DFT results

We ran r2SCAN on Sc4IrAl3 (Pmmm) and found that its bulk modulus K is 98 GPa.

We ran r2SCAN on Zn4MnSe4S (Imm2) and found that its bulk modulus K is 65 GPa.

When Sr6Pt2Ag (P-31m) is calculated with r2SCAN, the bulk modulus K is 24 GPa.

When Ag4In2Al (Cm) is calculated with r2SCAN, the bulk modulus K is 80 GPa.

We ran r2SCAN+U on SrLaNiO4 (I4mm) and found that its bulk modulus K is 147 GPa.

We ran r2SCAN on V6MnRu (Amm2) and found that its bulk modulus K is 158 GPa.

We ran r2SCAN on Sc2NiRu (P4/mmm) and found that its bulk modulus K is 136 GPa.

We ran r2SCAN on Co3NiSi4 (R3) and found that its bulk modulus K is 238 GPa.